Simulation summary

Crystal; Case; Functional; Remark; Result
α-cristobalite SiO2(101) with 4.9 single silanols per nm²; "C atom (in C4H12N2Sn; bonded to 3 H and N; C-N 1.46 Å; one of 3 alike) of the adsorbed product of the step O-Sn(NMe2)3* + H → O-Sn(NMe2)2* + HNMe2 (earlier: Sn(NMe2)4 binds at O-H and loses NMe2 as HNMe2), coverage 0.61 per nm²"; r2SCAN+rVV10; the product may have lower forms; "smallest bond length d(C–H) 1.09 Å; largest bond length d(C–H) 1.10 Å; Δz above the uppermost heavy atom of the adsorbate-free surface 3.0 Å"
bare Ir(111); C atom (bonded to 2 H and C, and to Ir of the surface) of intact adsorbed AlEt3, coverage 0.98 per nm²; r2SCAN+rVV10; partly dissociated, with a bond stretched by over 18%; "smallest bond length d(C–H) 1.10 Å; largest bond length d(C–H) 1.11 Å; internuclear distance of the carbon-carbon bond 1.52 Å; C–Ir bond length to the surface 2.19 Å; Δz above the uppermost heavy atom of the adsorbate-free surface 2.3 Å"
adsorbate-free Ru(0001); "C atom (in CH3; bonded to 3 H, and to 3 Ru of the surface) of reacted AlMe2(OiPr) (split into C4H10AlO (on Ru) and CH3 (on Ru)), coverage 0.99 per nm²"; r2SCAN+rVV10; other products may be lower; "smallest bond length d(C–H) 1.11 Å; largest bond length d(C–H) 1.12 Å; shortest C–Ru bond length to the surface 2.28 Å; largest C(adsorbate)–Ru(surface) bond distance 2.30 Å; Δz above the uppermost heavy atom of the adsorbate-free surface 1.7 Å"
clean RuAl(110); C atom (bonded to 2 H and C, and to 2 Ru of the surface) of intact adsorbed C2H4, coverage 1.00 per nm²; r2SCAN+rVV10; -; "smallest bond length d(C–H) 1.09 Å; largest bond length d(C–H) 1.14 Å; internuclear distance of the carbon-carbon bond 1.44 Å; shortest C–Ru bond length to the surface 2.25 Å; largest C(adsorbate)–Ru(surface) bond distance 2.39 Å; Δz above the uppermost heavy atom of the adsorbate-free surface 1.8 Å"
bare α-Al2O3(0001); "C atom (bonded to 3 H and N; one of 8 alike) of intact adsorbed Zr(NMe2)4, coverage 0.73 per nm²"; r2SCAN+rVV10; -; "smallest bond length d(C–H) 1.09 Å; largest bond length d(C–H) 1.10 Å; bond length d(C-N) 1.45 Å; Δz above the uppermost heavy atom of the adsorbate-free surface 4.6 Å"
non-crystalline HfO2 carrying 6.7 OH per nm² of surface; "C atom (in CH2O; bonded to 2 H and O, and to O of the surface) of reacted HCHO (turned into CH3O2 (with OH from the slab, on Hf)), coverage 0.84 per nm²"; r2SCAN+rVV10; "one small patch, and a learned potential made the glass; other products may be lower"; "smallest bond length d(C–H) 1.09 Å; largest bond length d(C–H) 1.10 Å; bond length d(C-O) 1.42 Å; C–O bond length to the surface 1.39 Å; Δz above the uppermost heavy atom of the adsorbate-free surface -0.6 Å"
bare NiSi(010), in the setting Pnma, whose b is the shortest axis; "C atom (in C8H13Pt; bonded to 3 H and Pt; C-Pt 2.06 Å) of reacted Pt(MeCp)Me3 (split into C8H13Pt (on Si) and CH3 (on Si)), coverage 0.89 per nm²"; r2SCAN+rVV10; "the thin slab distorts; the surface is metastable, as it has a lower form; other products may be lower"; "smallest bond length d(C–H) 1.09 Å; largest bond length d(C–H) 1.11 Å; Δz above the uppermost heavy atom of the adsorbate-free surface 2.5 Å"
unpassivated silicon (100) in the p(2×2) tilted-dimer structure; C atom (bonded to 3 H and C) of intact adsorbed EtCOOH, coverage 0.85 per nm²; r2SCAN+rVV10; -; "smallest bond length d(C–H) 1.09 Å; largest bond length d(C–H) 1.10 Å; internuclear distance of the carbon-carbon bond 1.52 Å; Δz above the uppermost heavy atom of the adsorbate-free surface 2.7 Å"